{"formula": "Ga₂Sc₄N₃P₃", "sg": "P3m1, #156", "xc": "DFT (PBEsol)", "remark": "without LO-TO splitting", "highest Γ-point phonon frequency [cm⁻¹]": 641}
{"formula": "AlBiTe", "sg": "Pnma, #62", "xc": "DFT (PBEsol)", "crystallographic density D_x [g cm⁻³]": 6.612, "average nearest-neighbour interatomic distance [angstrom]": 2.706, "lattice parameter a [angstrom]": 16.69, "length of lattice vector b [angstrom]": 4.281, "unit-cell edge length c [angstrom]": 5.111, "average nearest-neighbor distance at the 4-coordinate Al site [angstrom]": 2.717}
{"formula": "MgLa₄Ag₂Zn", "sg": "R3̄m, #166", "xc": "vdW-DF2", "ΔE_f [eV/atom]": -0.3}
{"formula": "Hf₃Ti₃CoSb₂", "sg": "P6̄2m, #189", "case": "lattice fixed to that of Hf₃Zr₃CoSb₂", "xc": "PBEsol+DMFT", "maximum PM-phase persistent d-shell moment [μB]": 0.297, "maximum short-time (τ = 0) d-shell moment [μB]": 1.699, "mass enhancement m*/m": 1.254}